DFT results

Ti(NH2)I on the mixed nitrogen/titanium-terminated TiN (100) surface by rev-vdW-DF2 → shortest Ti-N distance (adsorbate Ti, surface N) 1.89 Å, nearest-neighbor distance from adsorbate Ti to surface Ti 2.89 Å, shortest I-Ti distance (adsorbate I, surface Ti) 3.08 Å, shortest N-Ti distance (adsorbate N, surface Ti) 2.23 Å, r(Ti–I) within the adsorbate 2.68 Å, r(Ti–N) within the adsorbate 2.01 Å